DFT results

Formula; Symmetry; Method; Density [g/cm³]; Energy above competing phases [meV/atom]
Mo8La7O24; P1; r2SCAN+U; 6.69; 30